Calculated properties

1. Pd-Ni-Cu-Ga compound Pd4NiCuGa2 (space group P4/mmm): r2SCAN density of states within about 0.2 eV of the Fermi energy 0.425 states/eV per atom
2. YbCu2 (space group Fd-3m), on the lattice of YbPt2: r2SCAN (remark: 4f moments left out) largest on-site spin moment 0.000 Bohr magnetons
3. ordered Al0.75Ga0.25PS3Se (space group P1): PBEsol formation energy from the elements -0.5 eV/atom
4. ordered AgBr0.5I0.5 (space group P4/mmm), in the unit cell of Na2BrI: r2SCAN0 calculated energy gap 2.8 eV